Ni$_4$Pt$_3$ [Immm, no. 71] was studied in PBEsol, where its majority-spin plasma energy equals 4.4 eV, its majority-spin DOS at E$_F$ equals 0.20 per eV per atom, its majority-spin electron–phonon coupling constant λ equals 0.10, its majority-spin transport electron-phonon coupling constant equals 0.093, its spin-resolved plasma frequency (minority channel) equals 4.2 eV and its minority-spin density of states at the Fermi level equals 1.19 per eV per atom. NdCoSi$_2$ [Cmcm, no. 63] was studied in r2SCAN, where its plasma frequency along the a axis equals 4.7 eV, its b-axis plasma energy equals 2.7 eV and its Drude plasma energy ħω_p in the c direction equals 5.4 eV. Within PBEsol, Y$_2$TaNbSi$_2$ [P$\bar{4}$m2, no. 115] is found to have a majority-spin plasma energy of 2.6 eV, a majority-spin DOS at E$_F$ of 0.33 per eV per atom, a majority-spin electron–phonon coupling constant λ of 0.35, a majority-spin transport electron-phonon coupling constant of 0.38, a spin-resolved plasma frequency (minority channel) of 2.1 eV and a minority-spin density of states at the Fermi level of 0.32 per eV per atom. TaB2 [I41/amd] was studied in r2SCAN, where its plasma frequency along the a axis equals 9.1 eV and its Drude plasma energy ħω_p in the c direction equals 8.5 eV. Within r2SCAN, TmCu2Ge2 [I4/mmm] is found to have an unscreened plasma energy ħω_pl of 4.7 eV, a root-mean-square Fermi velocity of 0.85 ×10⁶ m/s, a N(E$_F$) for both spins of 0.19 per eV per atom, an EPC constant λ of 0.25, an electron-phonon coupling parameter for transport of 0.26 and a phonon energy at 50% of the integrated transport EPC strength λ$_{tr}$ of 12 meV. CaAuAl [Pnma, no. 62] was studied in r2SCAN, where its unscreened plasma energy ħω_pl equals 4.0 eV, its root-mean-square Fermi velocity equals 0.64 ×10⁶ m/s, its N(E$_F$) for both spins equals 0.33 per eV per atom, its EPC constant λ equals 0.27, its electron-phonon coupling parameter for transport equals 0.27 and its phonon energy at 50% of the integrated transport EPC strength λ$_{tr}$ equals 17 meV. 1T-RhTe$_2$ [P$\bar{3}$m1, no. 164] was studied in r2SCAN, where its unscreened plasma energy ħω_pl equals 5.0 eV, its root-mean-square Fermi velocity equals 0.64 ×10⁶ m/s, its N(E$_F$) for both spins equals 0.57 per eV per atom, its EPC constant λ equals 0.85, its electron-phonon coupling parameter for transport equals 0.84 and its phonon energy at 50% of the integrated transport EPC strength λ$_{tr}$ equals 8.9 meV. Within r2SCAN, BaAuAl$_2$ [Cmcm, no. 63] is found to have a plasma frequency along the a axis of 4.6 eV, a b-axis plasma energy of 3.1 eV and a Drude plasma energy ħω_p in the c direction of 4.3 eV. Within PBEsol+SOC, Sc4SbS2 [Cmcm] is found to have an unscreened plasma energy ħω_pl of 2.1 eV, a root-mean-square Fermi velocity of 0.30 ×10⁶ m/s, a N(E$_F$) for both spins of 0.37 per eV per atom, an EPC constant λ of 0.25, an electron-phonon coupling parameter for transport of 0.26 and a phonon energy at 50% of the integrated transport EPC strength λ$_{tr}$ of 17 meV. Within r2SCAN, BaPtIn$_2$ [Cmcm, no. 63] is found to have a plasma frequency along the a axis of 3.8 eV, a b-axis plasma energy of 3.5 eV and a Drude plasma energy ħω_p in the c direction of 4.1 eV. Within r2SCAN, SrRu$_2$B$_2$ [I4/mmm, no. 139] is found to have an unscreened plasma energy ħω_pl of 2.5 eV, a root-mean-square Fermi velocity of 0.30 ×10⁶ m/s, a N(E$_F$) for both spins of 0.43 per eV per atom, an EPC constant λ of 0.37, an electron-phonon coupling parameter for transport of 0.35 and a phonon energy at 50% of the integrated transport EPC strength λ$_{tr}$ of 18 meV. Within r2SCAN, CrB-type ScSi [Cmcm] is found to have an unscreened plasma energy ħω_pl of 4.0 eV, a root-mean-square Fermi velocity of 0.48 ×10⁶ m/s, a logarithmic moment ω$_{ln}$ of the Eliashberg function of 28 meV, an Allen–Dynes root-mean-square phonon frequency ω$_2$ of 32 meV, a λ⟨ω²⟩ of 240 meV² and a phonon energy at which the cumulative electron-phonon coupling λ(ω) reaches half its total of 27 meV. Within r2SCAN, V$_5$RuSi$_2$ [P$\bar{4}$m2, no. 115] is found to have a plasma frequency along the a axis of 2.8 eV and a Drude plasma energy ħω_p in the c direction of 3.4 eV. Within r2SCAN, Y2Pt2In [P4/mbm] is found to have an unscreened plasma energy ħω_pl of 4.4 eV, a root-mean-square Fermi velocity of 0.52 ×10⁶ m/s, a logarithmic moment ω$_{ln}$ of the Eliashberg function of 9.3 meV, an Allen–Dynes root-mean-square phonon frequency ω$_2$ of 12 meV, a λ⟨ω²⟩ of 74 meV² and a phonon energy at which the cumulative electron-phonon coupling λ(ω) reaches half its total of 8.9 meV. RhPtSb$_2$ [P$\bar{3}$m1, no. 164] was studied in PBEsol+SOC, where its plasma frequency along the a axis equals 6.1 eV and its Drude plasma energy ħω_p in the c direction equals 5.5 eV. Within r2SCAN, ZrP2 [Pnma] is found to have a plasma frequency along the a axis of 2.6 eV, a b-axis plasma energy of 2.5 eV and a Drude plasma energy ħω_p in the c direction of 1.6 eV. Within PBEsol+SOC, TaGa$_2$Al [I$\bar{4}$m2, no. 119] is found to have an unscreened plasma energy ħω_pl of 1.9 eV, a root-mean-square Fermi velocity of 0.40 ×10⁶ m/s, a logarithmic moment ω$_{ln}$ of the Eliashberg function of 19 meV, an Allen–Dynes root-mean-square phonon frequency ω$_2$ of 24 meV, a λ⟨ω²⟩ of 51 meV² and a phonon energy at which the cumulative electron-phonon coupling λ(ω) reaches half its total of 20 meV. C14 Laves phase DyMg$_2$ was studied in r2SCAN, where its plasma frequency along the a axis equals 3.4 eV and its Drude plasma energy ħω_p in the c direction equals 3.1 eV. Within r2SCAN, NbSiAs [P4/nmm, no. 129] is found to have an unscreened plasma energy ħω_pl of 2.1 eV, a root-mean-square Fermi velocity of 0.44 ×10⁶ m/s, a N(E$_F$) for both spins of 0.15 per eV per atom, an EPC constant λ of 0.16, an electron-phonon coupling parameter for transport of 0.18 and a phonon energy at 50% of the integrated transport EPC strength λ$_{tr}$ of 20 meV. Within PBEsol+SOC, TaRu$_3$ [I4/mmm, no. 139] is found to have an unscreened plasma energy ħω_pl of 5.9 eV, a root-mean-square Fermi velocity of 0.44 ×10⁶ m/s, a N(E$_F$) for both spins of 1.00 per eV per atom, an EPC constant λ of 0.67, an electron-phonon coupling parameter for transport of 0.67 and a phonon energy at 50% of the integrated transport EPC strength λ$_{tr}$ of 18 meV. L12 ZrIr$_3$ was studied in r2SCAN, where its unscreened plasma energy ħω_pl equals 6.3 eV, its root-mean-square Fermi velocity equals 0.64 ×10⁶ m/s, its logarithmic moment ω$_{ln}$ of the Eliashberg function equals 17 meV, its Allen–Dynes root-mean-square phonon frequency ω$_2$ equals 18 meV, its λ⟨ω²⟩ equals 99 meV² and its phonon energy at which the cumulative electron-phonon coupling λ(ω) reaches half its total equals 17 meV. Hf$_2$AlN MAX phase was studied in r2SCAN, where its plasma frequency along the a axis equals 4.7 eV and its Drude plasma energy ħω_p in the c direction equals 3.9 eV. Pd$_2$Sn [Pnma, no. 62] was studied in r2SCAN, where its plasma frequency along the a axis equals 4.9 eV, its b-axis plasma energy equals 5.5 eV and its Drude plasma energy ħω_p in the c direction equals 4.5 eV. Within r2SCAN, CaCu$_5$ [P6/mmm, no. 191] is found to have a plasma frequency along the a axis of 5.5 eV and a Drude plasma energy ħω_p in the c direction of 8.2 eV.